DFT results

crystal	space group	system	method	remark	result
Zn2KBSe3Cl2	R32	-	r2SCAN+D3(BJ)-ATM	-	formation energy -0.96 eV/atom
ordered Ga0.375Al0.625	Cmmm	-	DFT-HSE06	doubtful: it relaxed to a cell whose proportions differ from the given one's by over 8%	near-Fermi-level density of states (DOS, window half-width ≈ 0.2 eV) 0.345 states/eV per atom
AlScZnSSe3	P1	-	DFT (LDA)	-	formation energy -1.08 eV/atom
In4Ag2Sc	P4/mmm	-	OFR2	-	mean atomic volume 21.5 Å³/atom
Ag2HgSnS2Se2	Fmm2	-	DFT-r2SCAN	doubtful: the gap is so narrow that the bands may be crossed or inverted	calculated energy band gap 0.04 eV
InYCu	P63/mmc	-	DFT-r2SCAN	-	B0 77 GPa
FeNiP	P4/nmm	-	DFT-r2SCAN	-	near-Fermi-level density of states (DOS, window half-width ≈ 0.2 eV) 0.431 states/eV per atom; spin polarization around the Fermi energy 20.49 %; maximum local spin moment 1.835 μ_B
HfTi2S2Se4	P3m1	-	DFT (LDA)	doubtful: it includes the strain energy of another functional's geometry	formation energy -1.37 eV/atom
Au2Cs3I	Immm	fixed Cs3Au2Br cell	DFT-r2SCAN	-	calculated energy band gap 2.98 eV
Ti2GeN	R-3m	-	SevenNet-0 (machine-learned potential)	-	mean atomic volume 13.1 Å³/atom
AlCuNi	Cmcm	-	PET-OMat-S (machine-learned potential)	doubtful: it relaxed to a cell whose proportions differ from the given one's by over 8%	lowest ω_opt(Γ) (< 0 if imaginary) 59.39 cm⁻¹
Ga8AsN7	P3m1	-	DFT-PBEsol	-	maximum phonon frequency at Γ (simulation cell) 631.6 cm⁻¹; mixing enthalpy with respect to P63mc GaN and P63mc GaAs 157.8 meV/atom